Computed values

According to PBEsol, Er on In's site in ZnInGaO4 (R3m) (ordered model, neutral) (remark: its small supercell probably lowers the symmetry) has a d(Er–O) for the 3 closest O atoms of 2.22 angstrom, a force constant k of the Er–O stretch (3 nearest O atoms) of 4.7 eV/Å², an interatomic distance r between Er and its 4th–6th closest O atoms of 2.27 angstrom and an Er–O stretching force constant for the 4th to 6th nearest O atoms of 2.9 eV/Å².